Simulation summary

## H/Si(001)-(2×1), H-covered everywhere but the reaction site, reaction H2S(g) → SH* + H* (dissociative adsorption) at the two atoms of one dimer (bare Si and bare Si), cell cross-section 2.36 nm² parallel to the surface
r²SCAN+rVV10 results
zero-point correction to the activation barrier (from the adsorbed state): -0.05 eV
zero-point correction to the transition-state energy (relative to the separated reactants): 0.03 eV
zero-point correction to the adsorption energy before reaction: 0.08 eV
zero-point correction to the reaction energy (from the separated reactants to the product): 0.07 eV

## α-cristobalite SiO2(101) with 4.9 single silanols per nm², reaction O-SiMe3* + ZrCl4 → O-ZrCl3* + SiMe3Cl (inhibitor's displacement; following O-H* + SiMe3(NMe2) → O-SiMe3* + HNMe2; the grafted Si is bonded to one O of the surface), 1.63 nm² cell
r²SCAN+rVV10 results
zero-point correction to the activation barrier (from the adsorbed state): 0.01 eV
zero-point correction to the transition-state energy (relative to the separated reactants): 0.03 eV
zero-point correction to the adsorption energy before reaction: 0.02 eV
zero-point correction to the reaction energy (from the separated reactants to the separated products): -0.01 eV

## bare Ge(001)-2×1 surface, reaction Si3H8(g) → Si2H5* + SiH3* (dissociative adsorption; the two halves go to facing atoms of two dimer rows) at whichever two nearby dimer atoms give the lowest path (bare Ge and bare Ge), cell cross-section 2.56 nm² parallel to the surface
r²SCAN+rVV10 results
zero-point correction to the activation barrier (from the adsorbed state): 0.02 eV
zero-point correction to the transition-state energy (relative to the separated reactants): 0.02 eV
zero-point correction to the adsorption energy before reaction: 0.00 eV
zero-point correction to the reaction energy (from the separated reactants to the product): 0.04 eV

## otherwise clean Si(001)-(2×1) with a Ge top layer, reaction SiH2* → SiH* + H* (decomposition of an adsorbed fragment; the group's H moves to a surface Ge atom that is two bonds from its site) bridging the two atoms of one dimer (Ge and Ge), cell cross-section 2.36 nm² parallel to the surface
r²SCAN+rVV10 results
zero-point correction to the activation barrier: -0.10 eV

## zinc-blende ZnS(110), with one H2S for each top Zn, a third of them split into SH and H, etch step *Zn + *SH + HBr(g) → *Zn-Br + H2S(g) (HBr turning SH into H2S), simulation cell with a 1.22 nm² cross-section parallel to the surface
r²SCAN+rVV10 results
remark: the reference surface relaxed to a lower form; the saddle covers only part of the step
zero-point correction to the activation barrier (from an intermediate): 0.01 eV
zero-point correction to the transition-state energy (relative to the separated reactants): 0.07 eV

## H-covered GaN(0001)-2×2 with N adatoms, reaction Al(CH3)3(g) + H* → Al(CH3)2* + CH4(g) (exchange with a surface group; the molecule's C atom bonds to the surface group's H atom, and the rest of the molecule stays on the surface) at a surface N adatom, 1.05 nm² cell
r²SCAN+rVV10 results
zero-point correction to the activation barrier (from the adsorbed state): -0.09 eV
zero-point correction to the transition-state energy (relative to the separated reactants): -0.06 eV
zero-point correction to the adsorption energy before reaction: 0.03 eV
zero-point correction to the reaction energy (from the separated reactants to the separated products): 0.02 eV